{"formula": "ScCuGe(10-10)", "sg": "P-62m", "case": "film 11.1 angstroms in thickness", "xc": "HSE06 hybrid DFT", "work function [eV]": 3.02}
{"formula": "RhZn2Ga(11-20)", "sg": "P6_3/mmc", "case": "film 10.4 angstroms in thickness", "xc": "HSE06 hybrid DFT", "work function [eV]": 4.52}
{"formula": "Cr4Fe5(1 0 0)", "sg": "I4/mmm", "case": "film 8.3 angstroms in thickness", "xc": "DFT (PBEsol)", "remark": "doubtful", "work function [eV]": 4.18}
{"formula": "Y2Hf2Ir3(10-11)", "sg": "R-3m", "case": "film 11.7 angstroms in thickness", "xc": "HISS", "work function [eV]": 3.08}
{"formula": "Sc2Mo2C3(0 0 1)", "sg": "C2/m", "case": "film 15.5 angstroms in thickness", "xc": "TASK", "work function [eV]": 3.47}
{"formula": "Sr2IrO3", "case": "(100)-oriented slab, slab thickness of about 7 Å, indexed in the ordered cell, Ir atoms nearest the surface replaced with Rh", "xc": "optB88-vdW", "work function [eV]": 1.62}
{"formula": "Y2Sc4Sn3O2", "sg": "I4/mmm", "case": "(101) surface, 12.8 Å film", "xc": "r2SCAN meta-GGA", "work function [eV]": 2.93}
{"formula": "Y2RhSn(1 0 0)", "sg": "P2_1/m", "case": "film 11.6 angstroms in thickness", "xc": "vdW-DF3-opt1", "work function [eV]": 3.96}
{"formula": "TaPd2Cu(1 0 0)", "sg": "I4/mmm", "case": "film 7.7 angstroms in thickness", "xc": "r2SCAN+SOC", "work function [eV]": 4.84}
{"formula": "Ni2Si(1 0 0)", "sg": "P4/nmm", "case": "film 11.9 angstroms in thickness", "xc": "HSE06 hybrid DFT", "work function [eV]": 4.71, "measured": "Ni2Si (Pnma): work function 4.94 eV"}
{"formula": "In5PAs4(1 0 0)", "sg": "I4/mmm", "case": "film 4.0 angstroms in thickness", "xc": "WC", "work function [eV]": 4.57}
{"formula": "TaPt", "case": "(110)-oriented slab, ~9 Å slab cut parallel to {11-22} of the hexagonal parent structure, with Pd occupying the outermost Pt sites", "xc": "SOGGA", "work function [eV]": 4.33}
{"formula": "CSi7", "sg": "C2/m", "case": "(100) surface, 3.7 Å film", "xc": "MS-B86bl", "work function [eV]": 4.66}
{"formula": "BaCa2Zn2Ga2(11-20)", "sg": "R-3m", "case": "film 9.1 angstroms in thickness", "xc": "r2SCAN meta-GGA", "work function [eV]": 3.11}
{"formula": "Hf5Ru4In(1 1 0)", "sg": "P4/mmm", "case": "film 9.0 angstroms in thickness", "xc": "DFT (PBEsol)", "work function [eV]": 4.38}
{"formula": "Ta4Nb5(10-10)", "sg": "P-3m1", "case": "film 4.0 angstroms in thickness", "xc": "r2SCAN+SOC", "work function [eV]": 3.94}